Computed values

When ordered Rb0.5K0.5AgPo (space group #164) is calculated with r2SCAN meta-GGA, the r2SCAN gap without the coupling is 0.13 eV. We ran r2SCAN meta-GGA on RbCaLaBr6 (space group #163) and found that its r2SCAN gap without the coupling is 4.54 eV. We ran r2SCAN meta-GGA on ordered Hf0.75Ti0.25Se2 (space group #166) and found that its r2SCAN gap without the coupling is 0.31 eV. We ran r2SCAN meta-GGA on Li2BaP2O7 (space group #15) and found that its r2SCAN gap without the coupling is 6.32 eV. When CsKPtBi2 (space group #51) is calculated with r2SCAN meta-GGA, the r2SCAN gap without the coupling is 0.19 eV. We ran r2SCAN meta-GGA on C20H14N2 (space group #2) and found that its r2SCAN gap without the coupling is 2.99 eV. We ran r2SCAN meta-GGA on Sr2Ca2P2O (space group I4/mmm) and found that its r2SCAN gap without the coupling is 1.51 eV. When C16H18OS (space group #2) is calculated with r2SCAN meta-GGA, the r2SCAN gap without the coupling is 3.92 eV.